Computed values

Calculations on KYC8O8 [P4/mcc] with r²SCAN yield a magnetic moment of 0.00 μB per atom.
With AFQMC on cohesion (against r2SCAN), we obtain for NaCuS2 [Cccm] a correction by AFQMC to the cohesive energy of -0.02 eV per atom.